MACE-MPA-0 (machine-learned potential) gives Pt4AgTi4Cu [Pmm2] (remark: doubtful: the cell and its end members may not have kept one structure) an enthalpy of mixing ΔH_mix from the Pmmm end members Pt4AgCu5 and Pt4AgTi5 of -40.84 meV atom⁻¹.
MS-PBEl predicts that Pt4AgTiCu4 [Pmmm] (remark: doubtful: it includes the strain energy of another functional's geometry) has an enthalpy of mixing ΔH_mix from the Pmmm end members Pt4AgCu5 and Pt4AgTi5 of -118.2 meV atom⁻¹.